non-crystalline SiO2 with 4.1 surface OH groups per square nanometer, HfCl4 adsorbed on a full inhibitor layer of 1,2,4-triazole (bound by triazole + OH* → C2H2N3* + H2O; 3.4 per nm²), less one molecule per cell,, slab cell with a surface area of 1.45 nm²; transition-state theory on optB88-vdW//r²SCAN+rVV10 (remark: not checked against measurements; one patch of a glass that a learned potential made; the slab has a lower form; with estimated vibrations); Arrhenius desorption activation energy of the intact molecule at 250 °C: 1.63 eV; log10(k_des/s⁻¹) for molecular desorption at 150 °C: -0.8; log10(k_des/s⁻¹) for molecular desorption at 250 °C: 2.9; log10(k_des/s⁻¹) for molecular desorption at 350 °C: 5.4
a-InGaZnO4 (cooling rate 270 K/ps), O atom (neighbours Ga at 1.85 Å (which has 5 O), In at 2.09 Å (6 O), In at 2.11 Å (5 O); 2.78 Å from the defect) at an O vacancy holding two H (charge 0; as two H on metals; the missing O was bonded to 2 In and 2 Zn; nearest metals Zn at 1.8 Å, Zn at 2.0 Å, In at 2.2 Å, Ga at 3.4 Å and Ga at 3.5 Å); HSE06 on r²SCAN geometries (remark: such values missed their lab check; a learned potential made the glass; includes a lasting rearrangement of the glass); ¹⁷O QCC (C_Q): 6.20 MHz; EFG asymmetry parameter η: 0.21